We ran r2SCAN with spin-orbit coupling on cubic KNa2Sb [Fm-3m] and found that its r²SCAN valence-band split-off gap Δso is 0.537 eV, its valence-band-edge spin splitting calculated with r²SCAN is 0.000 meV, its valence-band-edge Rashba constant calculated with r²SCAN is 0.00 eV Å, its CBM spin splitting (r2SCAN) is 0.000 meV and its r2SCAN Rashba coefficient αR at the CBM is 0.00 eV Å.